First-principles data

PBEsol+DMFT gives substitutional Zr on the In site in B2 InRh (with 12.5% zirconium) a largest screened d-shell local moment in the paramagnetic phase of 0.088 μ_B and a max. instantaneous d moment of 1.153 μ_B.

r2SCAN+SOC gives substitutional In on the Au site (site 3 of 3) in AlGa₃Au₄Sr₂ (C222) (1/12 substitution) an electronic DOS in a window of about ±0.4 eV centered on the Fermi energy of 0.394 states/eV per atom.

HSE06 predicts that SnCs₂Cl₄I₂ (I4/mmm) has a hole effective mass (harmonic mean over directions) of 1.321 m₀.

PET-OMAD-S (machine-learned potential) predicts that YLa₄Se₅ (I4/mmm) has a single-crystal elastic constant C11 of 93.73 GPa, a single-crystal elastic constant C12 of 87.55 GPa, a single-crystal elastic constant C13 of 17.51 GPa, a single-crystal elastic constant C33 of 164.3 GPa and a single-crystal elastic constant C44 of -2.60 GPa.

HSE06 predicts that substitutional Ti on the Mo site in CoRuMo₂Ta₄ (R-3m) (1/8 substitution) has an electronic DOS in a window of about ±0.4 eV centered on the Fermi energy of 0.312 states/eV per atom, a spin polarization near E_F of 12.47 %, a total spin moment per cell of 8.602 μ_B and a maximum site-projected spin moment of 1.894 μ_B.

HISS predicts that substitutional W on the Si site in orthorhombic BeSiN₂ (1/16 substitution) (remark: doubtful) has a calculated largest energy gap near the Fermi level of 3.178 eV.

PBEsol predicts that a (001) slab of TaSr₂N₃ (C2/c) (6.2 Å thick layer) has an IP of 3.9 eV.

PBEsol predicts that a (001) slab of Pt₂Co (Cmcm) (5.7 Å thick layer) has a calculated electronic band gap of 0.0 eV.